DFT results

compound; case; theory; Cu–O(ligand carboxyl) bond distance (mean) [angstrom]; mean bond length ⟨Cu–O_w⟩ [angstrom]; number of hydrogen bonds donated to outer-sphere water molecules; number of H-bonds accepted by the solute from the outer waters
[Cu(C3H5O3)(H2O)2] in aqueous solution; "T-shaped, singlet, ligand bound by 1 carboxyl O, protonated at alcohol O; ligand, in any protonation state: L-lactate"; B3LYP-D4/C-PCM with 12 explicit outer waters; 1.946; 2.111; 4; 6